With ωB97M-V//ωB97X-D3(BJ), we obtain for gaseous MoO(OH)2 (name: dihydroxooxomolybdenum) (remark: not checked against measurements) a negative-ion vertical detachment energy of 1.52 eV. With ωB97M-V//ωB97X-D3(BJ), we obtain for gaseous C2F3Cl (name: chlorotrifluoroethylene) (remark: not checked against measurements) a negative-ion vertical detachment energy of 3.07 eV. Calculations on gaseous CrO(OH) (name: hydroxooxochromium) with ωB97M-V//ωB97X-D3(BJ) (remark: not checked against measurements; the double hybrid and the other functionals disagree) yield a negative-ion vertical detachment energy of 1.61 eV. With PBE0-D3(BJ)//ωB97X-D3(BJ), we obtain for gaseous SiF3(Me-amd) (name: (N,N'-dimethylacetamidinato)trifluorosilane) (remark: not checked against measurements; the ion is at best metastable) a negative-ion vertical detachment energy of 1.40 eV. With ωB97M-V//ωB97X-D3(BJ), we obtain for gaseous SiH2(C2H4) (name: (ethylene)dihydridosilicon) (remark: not checked against measurements; spin-contaminated; the ion is at best metastable) a VDE of the rearranged anion of 1.32 eV. With r2SCAN-D4//ωB97X-D3(BJ), we obtain for gaseous CoO (name: cobalt monoxide) (remark: not checked against measurements; the double hybrid and the other functionals disagree; a ground state's spin is unsure) a negative-ion vertical detachment energy of 1.64 eV. Calculations on gaseous ReOF2 (name: difluorooxorhenium) with CCSD(T)//ωB97X-D3(BJ) (remark: not checked against measurements; a ground state's spin is unsure; spin-contaminated) yield a negative-ion vertical detachment energy of 2.56 eV. Calculations on gaseous SiH2(PMe3) (name: dihydrido(trimethylphosphine)silicon) with PBE0-D3(BJ)//ωB97X-D3(BJ) (remark: not checked against measurements; the ion is at best metastable) yield a vertical photodetachment energy of the anion (loosely associated fragments) of 1.46 eV.